Simulation summary

ωB97M-V//ωB97X-D3(BJ) predicts that gaseous (CH3)3CNCHCNC(CH3)3 (remark: not checked against measurements) has an adiabatic EA of 1.11 eV.
ωB97M-V//ωB97X-D3(BJ) predicts that gaseous Ta(NMe2)3 (name: tris(dimethylamido)tantalum) (remark: not checked against measurements; the ion is at best metastable) has an adiabatic EA of -0.15 eV and an anion vertical electron detachment energy (VEDE) of 0.25 eV.
ωB97M-V//ωB97X-D3(BJ) predicts that gaseous Hf(OMe)3(CO) (name: carbonyltrimethoxohafnium) (remark: not checked against measurements) has an adiabatic EA of 0.69 eV.
CCSD(T)//ωB97X-D3(BJ) gives gaseous Ni(OMe) (name: methoxonickel) (remark: not checked against measurements; spin-contaminated; a ground state's spin is unsure; an electronic state is unsure) an adiabatic EA of 1.16 eV.
B2GP-PLYP-D3(BJ)//ωB97X-D3(BJ) predicts that gaseous TiCpH (name: (cyclopentadienyl)hydridotitanium) (remark: not checked against measurements; a ground state's spin is unsure; more diffuse functions might bind the anion more) has an adiabatic EA of 0.21 eV and an anion vertical electron detachment energy (VEDE) of 0.22 eV.
ωB97M-V//ωB97X-D3(BJ) predicts that gaseous InMe(SiCl3) (name: methyl(trichlorosilyl)indium) (remark: not checked against measurements) has an adiabatic EA of 2.48 eV.
PBE0-D3(BJ)//ωB97X-D3(BJ) predicts that gaseous HfCp2H (name: bis(cyclopentadienyl)hydridohafnium) (remark: not checked against measurements; a ground state's spin is unsure; more diffuse functions might bind the anion more) has an adiabatic EA of 0.25 eV and an anion vertical electron detachment energy (VEDE) of 0.30 eV.
CCSD(T)//ωB97X-D3(BJ) predicts that gaseous BH(NEtMe) (name: (ethylmethylamido)hydridoboron) (remark: not checked against measurements; the ion is at best metastable) has an adiabatic EA of -0.02 eV and an anion vertical electron detachment energy (VEDE) of 0.20 eV.
r2SCAN-D4//ωB97X-D3(BJ) predicts that gaseous SiEtF (name: ethylfluorosilicon) (remark: this method's mean absolute error is over its lab check's limit) has an adiabatic EA of 0.67 eV.
ωB97M-V//ωB97X-D3(BJ) gives gaseous Nb(SH) (name: (sulfanyl)niobium) (remark: not checked against measurements; a ground state's spin is unsure) an adiabatic EA of 0.93 eV and an anion vertical electron detachment energy (VEDE) of 0.94 eV.
B2GP-PLYP-D3(BJ)//ωB97X-D3(BJ) predicts that gaseous CH2CHO (name: vinoxy radical) has an adiabatic EA of 1.81 eV.
PBE0-D3(BJ)//ωB97X-D3(BJ) predicts that gaseous CH2F (name: fluoromethyl radical) (remark: this method's mean absolute error is over its lab check's limit) has an adiabatic EA of 0.01 eV.
r2SCAN-D4//ωB97X-D3(BJ) predicts that gaseous BFCl2 (name: dichlorofluoroborane) (remark: not checked against measurements) has an adiabatic EA of 0.34 eV and an anion vertical electron detachment energy (VEDE) of 1.83 eV.
PBE0-D3(BJ)//ωB97X-D3(BJ) gives gaseous IrCp(CO)(SMe2) (name: carbonyl(cyclopentadienyl)(dimethyl sulfide)iridium) (remark: not checked against measurements; the ion is at best metastable; a dipole-bound anion wouldn't show in this basis) an adiabatic electron affinity EA_ad (anion fragments into a weakly bound complex) of -0.21 eV.
PBE0-D3(BJ)//ωB97X-D3(BJ) gives gaseous BMeBr2 (name: dibromo(methyl)borane) (remark: not checked against measurements) an adiabatic EA of 0.44 eV and an anion vertical electron detachment energy (VEDE) of 1.50 eV.
r2SCAN-D4//ωB97X-D3(BJ) gives gaseous ZnMe(NMe2) (name: (dimethylamido)(methyl)zinc) (remark: not checked against measurements; the ion is at best metastable) an adiabatic EA of -0.18 eV and an anion vertical electron detachment energy (VEDE) of 0.73 eV.
B2GP-PLYP-D3(BJ)//ωB97X-D3(BJ) predicts that gaseous AlH2(NHMe) (name: dihydrido(methylamido)aluminium) (remark: not checked against measurements; the ion is at best metastable) has an adiabatic EA of -0.22 eV and an anion vertical electron detachment energy (VEDE) of 0.44 eV.
B2GP-PLYP-D3(BJ)//ωB97X-D3(BJ) gives gaseous Ru(O)H (name: hydridooxoruthenium) (remark: not checked against measurements; a ground state's spin is unsure; spin-contaminated) an adiabatic EA of 1.17 eV and an anion vertical electron detachment energy (VEDE) of 1.18 eV.
ωB97M-V//ωB97X-D3(BJ) gives gaseous YCl2(PH3) (name: dichloro(phosphine)yttrium) (remark: not checked against measurements; a ground state's spin is unsure) an adiabatic electron affinity EA_ad (anion fragments into a weakly bound complex) of 1.27 eV.
ωB97M-V//ωB97X-D3(BJ) predicts that gaseous HfCp(OMe)2 (name: (cyclopentadienyl)dimethoxohafnium) (remark: not checked against measurements; more diffuse functions might bind the anion more; the ion is at best metastable) has an adiabatic EA of -0.01 eV and an anion vertical electron detachment energy (VEDE) of 0.03 eV.
PBE0-D3(BJ)//ωB97X-D3(BJ) gives gaseous Si(CH2SiMe3)F3 (name: trifluoro(trimethylsilylmethyl)silane) (remark: this method's mean absolute error is over its lab check's limit; the ion is at best metastable; a dipole-bound anion wouldn't show in this basis) an adiabatic EA of -0.73 eV.
CCSD(T)//ωB97X-D3(BJ) gives gaseous C2F5I (name: pentafluoroiodoethane) (remark: not checked against measurements) an adiabatic EA of 1.33 eV.
ωB97M-V//ωB97X-D3(BJ) predicts that gaseous C6H17O3Si3 (SMILES [CH2][Si]1(C)O[Si](C)(C)O[Si](C)(C)O1) (remark: not checked against measurements) has an adiabatic EA of 1.38 eV.
r2SCAN-D4//ωB97X-D3(BJ) predicts that gaseous CF2CFCF2 (name: pentafluoroallyl radical) (remark: this method's mean absolute error is over its lab check's limit) has an adiabatic EA of 1.18 eV.